Simulation summary

Ta2NbSi6 (C222) by PBE → density of states within about 0.2 eV of the Fermi energy 0.346 states/eV per atom
C15 NbCo2 (Fd-3m), +2% biaxial strain in the (001) plane by RPBE → density of states within about 0.2 eV of the Fermi energy 1.700 states/eV per atom
B2 TaW by PBEsol → density of states within about 0.2 eV of the Fermi energy 0.731 states/eV per atom, average vF 6.813 10⁵ m/s
SSeSn (P63mc), with the lattice vectors of ReSSe by optB88-vdW → density of states within about 0.2 eV of the Fermi energy 0.639 states/eV per atom
Br6Cs2HgIn (P4/mmm) by PBE+D3(BJ) (remark: doubtful) → density of states within about 0.2 eV of the Fermi energy 0.107 states/eV per atom
GeInZn (F-43m) by PBE → density of states within about 0.2 eV of the Fermi energy 0.532 states/eV per atom, average vF 8.875 10⁵ m/s
IrTe2 (iridium ditelluride) (C2/m), +2% equibiaxial strain in (001), other strain components zero by PBEsol → density of states within about 0.2 eV of the Fermi energy 0.212 states/eV per atom, ΔE vs. the undeformed cell 15.78 meV/atom, average in-plane stress (σxx + σyy)/2 (tensile > 0) 5.134 GPa
FeNi (Pm-3m), with the lattice vectors of FePd by PBE → density of states within about 0.2 eV of the Fermi energy 1.855 states/eV per atom, degree of spin polarisation around EF -80.93 %, largest atomic spin magnetic moment 3.128 Bohr magnetons [expt.: unstrained Fe0.5Ni0.5 (alloy, Fm-3m): ordered moment = 2.54 μB (single crystal, for Fe, 300 K, disordered, neutron scattering)]
CGe2Pb (P3m1) by optB88-vdW → density of states within about 0.2 eV of the Fermi energy 0.452 states/eV per atom, average vF 5.584 10⁵ m/s
CuRu2 (Fm-3m) by PBE → density of states within about 0.2 eV of the Fermi energy 1.558 states/eV per atom, average vF 3.396 10⁵ m/s
AsSiTa (P4/nmm) by BLYP → density of states within about 0.2 eV of the Fermi energy 0.287 states/eV per atom
VSSe (P-6m2), -1% biaxial strain in the (0001) plane by PBE+D3(BJ) → density of states within about 0.2 eV of the Fermi energy 0.539 states/eV per atom, degree of spin polarisation around EF -19.93 %, largest atomic spin magnetic moment 0.691 Bohr magnetons, ΔE vs. the undeformed cell 2.492 meV/atom, average in-plane stress (σxx + σyy)/2 (tensile > 0) -1.993 GPa
rock-salt vanadium monocarbide (Fm-3m), at p = 20 GPa by optB88-vdW → density of states within about 0.2 eV of the Fermi energy 0.538 states/eV per atom, average vF 4.807 10⁵ m/s
Re2S5SeTa, two-dimensional crystal, +1.2% in-plane uniaxial strain perpendicular to the shortest lattice vector by PBE (remark: doubtful: the average over energy may be far from the value at the Fermi level itself, and can even change the other way) → density of states within about 0.2 eV of the Fermi energy 0.386 states/eV per atom
BiTe (bismuth monotelluride) (Fm-3m) by PBEsol → density of states within about 0.2 eV of the Fermi energy 0.772 states/eV per atom, average vF 12.28 10⁵ m/s
CN2NbZr2 (Immm) by r2SCAN → density of states within about 0.2 eV of the Fermi energy 0.330 states/eV per atom